First-principles data

| crystal | space group | system | theory | remark | result |
|---|---|---|---|---|---|
| Zr2Ni2Au | P4/mbm | Ti atom occupying a Zr lattice site (TiZr), 1 in 12 | rMS-RPBEl | - | average DOS within approximately ±0.4 eV of the Fermi level 0.685 states/eV per atom |
| ε-dititanium nitride | - | O atom occupying a N lattice site (ON), 1 in 8 | PBEsol | - | average DOS within approximately ±0.4 eV of the Fermi level 0.505 states/eV per atom |
| AgP2VS6 | - | neutral P-on-S antisite (site 2 of 3) in a sheet, 20-atom cell | TM | not the ground state | average DOS within approximately ±0.4 eV of the Fermi level 0.281 states/eV per atom; degree of spin polarisation around EF 22.11 %; net spin magnetisation per cell 3.026 Bohr magnetons; largest atomic spin magnetic moment 1.689 Bohr magnetons |
| La3Cu4P4 | Immm | - | PBEsol | - | average DOS within approximately ±0.4 eV of the Fermi level 0.379 states/eV per atom |
| Ta3V8Au | P3m1 | - | PBEsol | - | average DOS within approximately ±0.4 eV of the Fermi level 1.018 states/eV per atom; shear modulus (VRH average) 73.51 GPa; Hill Young's modulus EH 197.0 GPa; elastic stiffness coefficient c11 312.4 GPa; elastic stiffness coefficient c12 153.0 GPa; elastic stiffness coefficient c13 152.2 GPa |
| UIrSi3 | I4mm | - | PBEsol+SOC | doubtful | average DOS within approximately ±0.4 eV of the Fermi level 1.225 states/eV per atom; largest atomic spin magnetic moment 1.424 Bohr magnetons; maximum absolute local orbital moment 1.860 Bohr magnetons |
| PdTeI | P42/mmc | Co substituting for Pd, 1 in 8 | OFR2 | - | average DOS within approximately ±0.4 eV of the Fermi level 0.299 states/eV per atom |
| ScTaPd6 | P4/mmm | - | PBEsol | - | average DOS within approximately ±0.4 eV of the Fermi level 0.485 states/eV per atom |
| La6Ir2PtNi | R3 | - | optPBE-vdW | - | average DOS within approximately ±0.4 eV of the Fermi level 0.788 states/eV per atom |
| CaZn2 | P63/mmc | neutral missing Zn atom (VZn) (12-fold site), 36-atom cell | r2SCAN | - | average DOS within approximately ±0.4 eV of the Fermi level 0.435 states/eV per atom |
| NiAu4Zn3 | P4/mmm | neutral Au vacancy (next to 6 Au and 8 Zn), 32-atom cell | PBEsol | - | average DOS within approximately ±0.4 eV of the Fermi level 0.451 states/eV per atom |
| Sc4As3Se | Cmmm | I atom occupying a Se lattice site (ISe), 1 in 4 | r2SCAN | - | average DOS within approximately ±0.4 eV of the Fermi level 0.313 states/eV per atom |
| Ca2RhIn3 | R-3m | - | optB88-vdW | - | average DOS within approximately ±0.4 eV of the Fermi level 0.549 states/eV per atom |
| Y4Zn3Sn | R-3m | Cd atom occupying a Sn lattice site (CdSn), 25% Cd | BEEF-vdW | - | average DOS within approximately ±0.4 eV of the Fermi level 0.773 states/eV per atom |
| V6SiC3 | P21/m | In atom occupying a Si lattice site (In_Si), 1 in 4 | r2SCAN | - | average DOS within approximately ±0.4 eV of the Fermi level 0.641 states/eV per atom |
| Sc4PdGa3 | Pmm2 | neutral antisite Sc on the Ga sublattice (ScGa) (site 2 of 3), 32-atom cell | HSE06 | - | average DOS within approximately ±0.4 eV of the Fermi level 0.586 states/eV per atom |